Zr6CN5 [P-3m1], at the lattice parameters of Ti6CN5
functional: DFT (PBEsol)
near-Fermi-level density of states (DOS, window half-width ≈ 0.4 eV): 0.242 states/eV per atom

YTiSe [P4/nmm]
functional: r2SCAN meta-GGA
wavenumber of the lowest-lying optical phonon at the Brillouin zone centre (negative if imaginary): 71.62 cm-1